Computed values

Q: What does DD-r2SCAN give for a vacancy of C in 4H-SiC in P63mc (on the quasi-cubic site of C, net spin 0 μB at charge 0 and 1 μB at charge -1) (remark: a lower electronic state was found; one charge is never the lowest (negative U); such values missed their lab check)?
A: The vertical transition energy for radiative electron capture, initial charge state 0 is 0.10 eV, the vertical photoionisation energy for electron release from charge state -1 is 1.44 eV, the vertical emission energy for recombination of a valence band hole with the defect in charge state -1 is 2.06 eV and the vertical hole photoionization energy of the defect in charge state 0 is 3.40 eV.